Calculated properties

strontium manganese bromide (Sr₃MnBr₈) (No. 21) was studied in r2SCAN+U+rVV10, where its mh* along a equals 3.5 mₑ and its hole effective mass along the c axis equals 3.6 mₑ. thallium cerium telluride (TlCeTe₂) (No. 166) was studied in r2SCAN+rVV10, where its volume equals 36.7 Å^3/atom. NbMoBr₆Cl₄ (No. 1) was studied in r2SCAN+U+rVV10 shifted to the HSE06 gap, where its refractive index at 589 nm for light polarized at 28° to a equals 2.74, its refractive index n at 25° from [010] (λ = 589 nm) equals 2.84 and its refractive index (589 nm, 13° from c) equals 3.13. C₈H₉ClO₂ (No. 62) was studied in r2SCAN+rVV10, where its hole effective mass along the c axis equals 1.9 mₑ, its mh* along a equals 2.4 mₑ and its b-axis hole mass mh,b equals 4.9 mₑ. Within r2SCAN+rVV10, C₆H₆CoNO₃P (No. 2) is found to have a hole effective mass at 16° from the b axis of 6.1 mₑ and a mh* (10° from a) of 35 mₑ. Within r2SCAN+rVV10, Y₄GaSbTe₂ (No. 10) is found to have a real part of the dielectric constant at a wavelength of 633 nm of 4.2 and an ε″(633 nm) of 8.2. C₁₀H₁₁ClN₂OS (No. 2) was studied in hybrid DFT (HSE06), where its theoretical bandgap equals 4.02 eV. lithium cerium copper chloride (Li₂CeCuCl₈) (No. 2) was studied in r2SCAN+rVV10, where its DOS effective mass md* of the conduction band equals 40 mₑ, its Nc at 300 K equals 6.4e+21 cm⁻³, its separation between the lowest conduction band and the next one of the same spin equals 0.00 eV, its hole eff. mass equals 17 mₑ, its mdh* equals 12 mₑ and its hole effective density of states (Nv) at 300 K equals 1e+21 cm⁻³.